First-principles data

With HISS, we obtain for a C vacancy near the interface of SiO2 on the polar faces of 4H-SiC (1.3 Å into the 4H-SiC from interface 1, the Si face, (0001), of 4H-SiC against SiO2, at a site bonded to 4 Si) (remark: one site in one model; a metastable level in HSE06; the same calculation in HSE06 missed its lab check) a thermodynamic transition level ε(-1/-2) relative to the 4H-SiC valence band maximum of 3.09 eV.